Calculated properties

When the (10-10) surface of KYTe2 (R-3m) (10.2 Å film) is calculated with DFT (PBEsol), the surface energy per unit area is 0.9 J m-2.
When Cs₂TiClBr₅ (I4mm) is calculated with DFT (PBEsol), the B0 is 11 GPa.
When the Ta₅Mo₄Ni(110) surface (P4/mmm) (9.0 Å thick) is calculated with BEEF-vdW, the work function is 4.8 eV.
When a neutral vacant S site (5-fold site) in CsLiMgS₂ (C2/m) (relative to the pure elements, supercell of 30 atoms) is calculated with MACE-MPA-0 (machine-learned potential), the ΔEf is 4.4 eV.
When Cu substituting for Pt in WRhPtNi (I-4m2) (1 in 8) is calculated with OFR2, the mean density of states in a window of roughly ±0.4 eV centred on EF is 0.715 states/eV per atom.
In the lab, undoped TiCu3O4 (phase not stated) shows an optical gap of 2.15 eV (powder, Tauc plot with exponent 1/2, UV-Vis DRS Tauc plot). We ran HSE06 hybrid DFT on a neutral Cu vacancy (site 1 of 3) in TiCu3O4 (P2/m) (32-atom cell) (remark: doubtful: the run may have ended in a false, metastable or unconverged electronic or spin state) and found that its computed largest energy gap near the Fermi level is 1.625 eV and its computed E_LUMO − E_HOMO is 0.000 eV.
We ran DFT (PBEsol) on a neutral Mo vacancy (site 2 of 3) in Mo5Ag (C2/m) (36-atom cell) and found that its mean density of states in a window of roughly ±0.4 eV centred on EF is 0.747 states/eV per atom.
When Ti₂TaMoAl₈ (Pmm2) is calculated with BEEF-vdW, the mean density of states in a window of roughly ±0.4 eV centred on EF is 0.531 states/eV per atom.